Simulation summary

When a neutral bismuth vacancy (V_Bi) in triclinic Ba5Bi2P (space group P-1) (32-atom cell, from the pure elements) is calculated with r²SCAN+SOC (remark: doubtful: it includes the strain energy of another functional's geometry), the energy of formation is 3.44 eV. When orthorhombic Sc6SeTe (space group Amm2) is calculated with TM, the volume is 22.1 Å^3/atom. When the (1 1 0) facet of L21 AlPd2Ti (19.7 Å film) is calculated with r²SCAN+SOC (remark: doubtful: it includes the strain energy of another functional's geometry), the surface energy σ is 1.58 J/m2. We ran HSE06+D3(BJ) on monoclinic Mo3S2Se8W2 (space group Cm) and found that its computed band gap is 1.41 eV.